Computed values

[GAM] MgZn8 (space group I4/mmm): theoretical E_g = 0.00 eV
[HSEsol] KInCl3 (space group R3), (0001) biaxial strain, ε = -0.5%: theoretical E_g = 2.94 eV
[r2SCAN+SOC] HfZrP2S2 (space group Imm2): theoretical E_g = 0.00 eV
[revPBE0] Mg3CdO4 (space group P-6m2), on the lattice of Mg3ZnO4: theoretical E_g = 4.06 eV
[DFT (LDA)] Pb2CdSnS4 (space group R-3m): theoretical E_g = 0.32 eV
[DFT-r2SCAN] MgAl2ZrO6 (space group P-3m1): theoretical E_g = 2.03 eV
[DFT-r2SCAN] CsRbZnTe (space group F-43m): theoretical E_g = 2.06 eV
[DFT-HSE06] GeSb2S2Te2 (space group R3m), strained +1.2% in shear between [11-20] and [0001] (remark: doubtful: the gap is so narrow that the bands may be crossed or inverted): theoretical E_g = 0.14 eV